Computed values

According to r2SCAN+U, V3BaO8 (space group P21/m, No. 11) has a magnetic moment of 0.00 μB/atom.
At the DFT (r2SCAN) level, clinopyroxene MgGeO3 (space group C2/c) shows a formation energy of -2.35 eV/atom. Experiment gives MgGeO3 (phase not stated) a formation enthalpy of -1208.3 kJ/mol (298 K).
At the r2SCAN+rVV10 with HSE06 band edges level, O on P's site in K3AlP2 (space group P-1) (site 2i at 0.28 0.78 0.86, in the growth that favours it most) (remark: further charges may be stable) shows a formation energy with Fermi level at valence band top (charge +1) of -0.06 eV and a formation energy with Fermi level at valence band top (charge -1) of 2.76 eV.
At the hybrid DFT (HSE06) level, the (110) surface of cubic Sr2Si (space group Fm-3m) (ending in half a plane of Sr2Si over Sr2Si, from the bulk band edges) shows an electron affinity of 2.42 eV.